First-principles data

* InSc5N6 (C2/m, No. 12), +0.5% biaxial strain in the (100) plane: PET-OMat-S (machine-learned potential) strain energy 0.734 meV per atom, mean in-plane stress (negative in compression) 2.017 GPa
* Zn2SeTe (R3m, No. 160), -1% biaxial strain in the (0001) plane: DFT (PBE) strain energy 1.901 meV per atom, mean in-plane stress (negative in compression) -1.047 GPa
* TaW3GeSi7 (Cm), +3% uniaxial strain along [010]: DFT (PBE) strain energy 9.856 meV per atom, uniaxial stress (tension positive) 7.692 GPa
* SiGe7 (Pmm2, No. 25), -1% biaxial strain in the (100) plane: DFT (PBE) strain energy 1.903 meV per atom, mean in-plane stress (negative in compression) -1.433 GPa
* SnSi7 (P3m1, No. 156), +2% biaxial strain in the (0001) plane: GFN1-xTB (tight binding) strain energy 8.291 meV per atom, mean in-plane stress (negative in compression) 2.882 GPa
* MgBaTe2O7 (Ama2, No. 40), -3% uniaxial strain along [100]: r2SCAN meta-GGA strain energy 8.437 meV per atom, uniaxial stress (tension positive) -6.291 GPa
* Ni4SiGe3 (Pm, No. 6), -1% biaxial strain in the (001) plane: DFT (PBE) (remark: doubtful) strain energy 2.254 meV per atom
* ZrHfN2 (P4/mmm, No. 123), -2% uniaxial strain along [100]: SevenNet-0 (machine-learned potential) strain energy 3.509 meV per atom, uniaxial stress (tension positive) -4.660 GPa
* W2TeO9 (Cmmm), +4.5% shear strain between [100] and [001]: PET-OMat-S (machine-learned potential) strain energy 5.812 meV per atom, shearing stress 2.686 GPa
* ZnHgTe2 (R3m, No. 160), -1.2% biaxial strain in the (0001) plane: DFT (PBEsol) strain energy 2.395 meV per atom, mean in-plane stress (negative in compression) -1.006 GPa
* NaLiSbNbS6 (R3), +3% uniaxial strain along [0001]: PET-OMAD-S (machine-learned potential) strain energy 1.714 meV per atom, uniaxial stress (tension positive) 0.720 GPa
* GeSi2O6 (C2, No. 5), +3% uniaxial strain along [100], other dimensions held: rigid-ion Morse (force field) strain energy 2.887 meV per atom, uniaxial stress (tension positive) 2.344 GPa
* Sn2Cu3Ag3 (Pmm2, No. 25), +1.5% shear strain between [010] and [001]: SevenNet-l3i5 (machine-learned potential) strain energy 0.160 meV per atom, shearing stress 0.200 GPa
* TiZrPb2O6 (Pmm2, No. 25), +1.5% biaxial strain in the (001) plane: SevenNet-0 (machine-learned potential) (remark: doubtful: the cells may differ in a second way, such as a distortion that only some of them made, so their differences needn't come from the stated change) strain energy 0.833 meV per atom
* Ti4CoNiCu2 (P4mm), +3.6% biaxial strain in the (110) plane, other dimensions held: EAM (force field) strain energy 28.25 meV per atom, mean in-plane stress (negative in compression) 7.807 GPa
* InOF (Fddd), +6.75% shear strain between [100] and [010]: vdW-DF-C09 strain energy 12.50 meV per atom, shearing stress 4.604 GPa
* Cr2SeTe (Pmn2_1, No. 31), +2.4% uniaxial strain along [100]: MACE-MPA-0 (machine-learned potential) (remark: doubtful) strain energy 2.124 meV per atom, uniaxial stress (tension positive) 1.344 GPa
* Ga4SbAs2P (P-42m, No. 111), +2% biaxial strain in the (001) plane: DFT (PBEsol) strain energy 5.817 meV per atom, mean in-plane stress (negative in compression) 1.897 GPa
* Ni4Co3Ge4 (P3m1, No. 156), +1% biaxial strain in the (11-20) plane, other dimensions held: PET-OMat-S (machine-learned potential) strain energy 2.652 meV per atom, mean in-plane stress (negative in compression) 3.315 GPa
* MoWSTe3 (Imm2, No. 44), -3% biaxial strain in the (010) plane: DFT-LDA strain energy 25.95 meV per atom, mean in-plane stress (negative in compression) -6.401 GPa
* Zn5S3Te2 (R3m), -3% uniaxial strain along [11-20], other dimensions held: DFT-LDA strain energy 7.593 meV per atom, uniaxial stress (tension positive) -3.774 GPa
* WTiV2O8 (P2/m), +3% uniaxial strain along [001]: MACE-MPA-0 (machine-learned potential) strain energy 3.880 meV per atom, uniaxial stress (tension positive) 3.759 GPa
* thortveitite-type Cd2As2O7 (C2/m), -3.6% uniaxial strain along [001]: MACE-MPA-0 (machine-learned potential) strain energy 4.201 meV per atom, uniaxial stress (tension positive) -2.450 GPa
* Al3ScO6 (R3, No. 146), -1% biaxial strain in the (0001) plane: MACE-MPA-0 (machine-learned potential) strain energy 2.851 meV per atom, mean in-plane stress (negative in compression) -4.919 GPa